The reaction O-La(iPrCp)2* + H2O + H2O → O-La(iPrCp)(OH)* + iPrCpH + H2O (co-reactant's ligand exchange; following O-H* + La(iPrCp)3 → O-La(iPrCp)2* + iPrCpH; the grafted La is bonded to two O and two OH of the surface) on (101)-oriented alpha-cristobalite SiO2 with a silanol number of 4.9 OH/nm2 (all single silanols) (1.63 nm² surface cell) was studied in RPBE//r2SCAN+rVV10 (remark: r2SCAN+rVV10 missed its lab check on barriers; a higher saddle may lie on the way), where its intrinsic activation energy (adsorbed state to transition state) equals 1.31 eV, its barrier height measured from the separated reactants equals 0.56 eV, its transition-state energy relative to the adsorbed products equals 1.05 eV and its overall E_a (max. rise from any state to a later state, incl. desorption) equals 1.31 eV.